Calculated properties

* MgHf$_3$N$_4$ in Pm$\bar{3}$m, spin-orbit: if heavy: the Boltzmann equation for a metal (r2SCAN, scaled by Ziman's formula, with PBEsol's spin-orbit correction) r2SCAN Ziman electron-phonon resistivity at 77 K, SOC-corrected where applicable 2.01 uOhm cm
* HoGaO$_3$ in Pnma: harmonic phonons in HSE06 (as a correction to r2SCAN's) per-axis RMS thermal displacement of O atoms at 298 K from HSE06 0.072 Å, average vibrational frequency of oxygen atoms with the HSE06 hybrid functional 442 cm^-1
* ε-In$_2$S$_3$: PBEsol, with the gap widened to HSE06's high-frequency dielectric constant with the band gap corrected to the HSE06 value 7.9, static permittivity ε$_s$ (HSE06-corrected band gap) 19.3
* ScAl(BO$_3$)$_2$ in R$\bar{3}$: DFT-r2SCAN magnetic moment per atom 0.00 μB/atom
* HfSnN2 in R-3m: DFT-HSE06 calculated E$_{gap}$ 0.12 eV
* Si$_2$As$_2$O$_7$ in P3: r2SCAN, static, by perturbation theory maximum static SHG coefficient for parallel polarizations 1.30 pm/V, powder average of the second-order non-linear coefficient d at zero frequency 0.86 pm/V
* Li$_3$In$_2$GaTe$_6$(105) surface in I$\bar{4}$2d: DFT-r2SCAN surface energy σ 0.36 J m⁻²
* LiMgScWN$_4$ in Pc: DFT-r2SCAN (remark: without LO-TO splitting) maximum zone-center phonon frequency (no LO-TO splitting) 880 cm^-1